Simulation summary

Task: estimate the RPBE-D3//r2SCAN+rVV10 result for AlMe3 adsorbed on α-cristobalite SiO2(101) with 4.9 Si-H per nm² (coverage 0.61 per nm², intact) (remark: not checked against measurements; counts from the monomer, though the vapour can be largely dimers).
Answer: adsorption energy, defined as E(adsorbate/surface) − E(surface) − E(free adsorbate) -0.44 eV

Task: estimate the r2SCAN+rVV10 result for aniline adsorbed on bare amorphous InGaZnO4 (coverage 0.86 per nm², intact) (remark: not checked against measurements; one small patch, and a learned potential made the glass).
Answer: adsorption energy, defined as E(adsorbate/surface) − E(surface) − E(free adsorbate) -2.05 eV

Q: What does r2SCAN+rVV10 give for iPrOH adsorbed on bare Co(0001) (coverage 1.19 × 10¹⁴ cm⁻², molecular state) (remark: this method missed its lab check)?
A: The adsorption energy, defined as E(adsorbate/surface) − E(surface) − E(free adsorbate) is -0.84 eV.

Task: estimate the r2SCAN+rVV10//rev-vdW-DF2 result for the Zn(C2H5)(acac)/Mo(110) adsorption system (acac: acetylacetonate) (remark: the same calculation in rev-vdW-DF2 missed its lab check; some starts fell apart, so it may be short-lived).
Answer: energy of adsorption (negative = exothermic) -3.96 eV and formation energy ΔE_f with respect to solid zinc and gaseous CH4, H2O and H2 3.91 eV

Task: estimate the RPBE-D3//r2SCAN+rVV10 result for HfCp(NMe2)3 adsorbed on β-Si3N4(0001) with 6.0 F and 6.0 NH per nm² (coverage 0.67 × 10¹⁴ cm⁻², molecular state) (remark: not checked against measurements).
Answer: adsorption energy, defined as E(adsorbate/surface) − E(surface) − E(free adsorbate) -0.64 eV

Q: What does r2SCAN+rVV10//rev-vdW-DF2 give for Cu-precovered (21.9 nm⁻²), Al-terminated θ-CuAl2(001) with adsorbed CH3 (lateral cell area: 1.46 nm²) (remark: the same calculation in rev-vdW-DF2 missed its lab check on clean surfaces; the surface itself rearranges; the layer rearranges into a lower form than its reference; the layer has a lower arrangement that the search missed; the layer is metastable)?
A: The energy of adsorption (negative = exothermic) is -2.11 eV and the adsorption energy difference from the bare surface (positive if weaker) is 0.00 eV.

Task: estimate the r2SCAN+rVV10//rev-vdW-DF2 result for NH3 adsorbed on Ru(0001) precovered with 5.9 NH per nm² (1.02 nm² cell) (remark: the same calculation in rev-vdW-DF2 missed its lab check on clean surfaces).
Answer: energy of adsorption (negative = exothermic) -1.08 eV and adsorption energy difference from the bare surface (positive if weaker) 0.23 eV

Task: estimate the r2SCAN+rVV10 result for CF3COOH adsorbed on Cl-terminated Si(100)-(2×1) with one Cl per dimer atom (coverage 0.85 × 10¹⁴ cm⁻², molecular state) (remark: not checked against measurements; at best metastable, as a reacted form is lower in r2SCAN+rVV10).
Answer: adsorption energy, defined as E(adsorbate/surface) − E(surface) − E(free adsorbate) -0.30 eV

Task: estimate the r2SCAN+rVV10 result for PhSH adsorbed on bare monoclinic WO3(001) (coverage 0.92 per nm², intact) (remark: not checked against measurements).
Answer: adsorption energy, defined as E(adsorbate/surface) − E(surface) − E(free adsorbate) -1.08 eV

Q: What does r2SCAN+rVV10//rev-vdW-DF2 give for chd adsorbed on Si-terminated hexagonal MoSi2(10-11) (chd: 1,3-cyclohexadiene) (remark: the same calculation in rev-vdW-DF2 missed its lab check)?
A: The energy of adsorption (negative = exothermic) is -1.69 eV and the formation energy referenced to gas-phase CH4 and H2 is 5.71 eV.

Task: estimate the r2SCAN+rVV10 result for WF6/m-HfO2(001) (clean surface) (coverage 0.95 × 10¹⁴ cm⁻², molecular state) (remark: not checked against measurements; the surface is metastable, as it has a lower form; at best metastable, as a reacted form is lower in r2SCAN+rVV10; a bond of the surface opens).
Answer: adsorption energy, defined as E(adsorbate/surface) − E(surface) − E(free adsorbate) -3.71 eV

Q: What does rev-vdW-DF2 give for HfBr3 on Hf/N-terminated HfN(100) (remark: this method missed its lab check)?
A: The energy of adsorption (negative = exothermic) is -4.22 eV and the ΔE_f (vs. Hf(s), HBr(g), H2(g)) is -6.74 eV.

Q: What does vdW-DF2 give for MoF6 on NH-terminated TiN(111), with 1 ML NH in the next-layer N sites (coverage 1.08 × 10¹⁴ cm⁻², molecular state) (remark: not checked against measurements; an idealized termination)?
A: The adsorption energy, defined as E(adsorbate/surface) − E(surface) − E(free adsorbate) is -1.99 eV.

Q: What does ωB97M-V//r2SCAN+rVV10 give for SiMe2(NMe2)2 adsorbed on amorphous Al2O3 with 7.2 OH per nm² (coverage 0.90 per nm², intact) (remark: not checked against measurements; one small patch, and a learned potential made the glass; the surface is metastable, as it has a lower form)?
A: The adsorption energy, defined as E(adsorbate/surface) − E(surface) − E(free adsorbate) is -1.53 eV.

Q: What does r2SCAN+rVV10 give for adsorbed W(CO)6 on clean anatase-TiO2(101) (coverage 0.86 × 10¹⁴ cm⁻², molecular state) (remark: not checked against measurements)?
A: The adsorption energy, defined as E(adsorbate/surface) − E(surface) − E(free adsorbate) is -0.89 eV.

Task: estimate the r2SCAN+rVV10 result for EtCOOH adsorbed on bare Ge(100), with buckled dimers (p(2×2)) (coverage 0.78 × 10¹⁴ cm⁻², molecular state) (remark: this method missed its lab check).
Answer: adsorption energy, defined as E(adsorbate/surface) − E(surface) − E(free adsorbate) -1.06 eV